| formula | symmetry | functional | remark | energy of formation [eV/atom] |
|---|---|---|---|---|
| ScB7N8 | Amm2 | DFT-LDA | doubtful: it includes the strain energy of another functional's geometry | -1.21 |
| Sr2RuPbO6 | I4/m | DFT (PBE) | doubtful: it includes the strain energy of another functional's geometry | -1.67 |
| TaSi₃C₂Ge₂ | P3m1 | rev-vdW-DF2 | - | 0.16 |
| Mg3Cd2O5 | R-3m | DFT (PBE) | doubtful: it includes the strain energy of another functional's geometry | -1.91 |
| PdNi₃GeSi₃ | Pm | rev-vdW-DF2 | doubtful: it includes the strain energy of another functional's geometry | -0.44 |
| SbPbAsO₆ | P312 | MACE-MPA-0 (machine-learned potential) | - | -1.52 |
| Sc₃CoB₂C₂ | Imm2 | DFT (PBEsol) | - | -0.39 |
| Co₄GeSi | P6̄m2 | DFT (PBE) | - | -0.22 |
| InAlPAs | P3m1 | DFT (PBE) | - | -0.38 |
| TlGaAlSb3 | P3m1 | DFT (PBEsol) | - | 0.01 |
| Al₃PAsSb | P3m1 | DFT-LDA | doubtful: it includes the strain energy of another functional's geometry | -0.34 |
| Th2Co17 | R-3m | DFT (PBEsol) | - | -0.11 |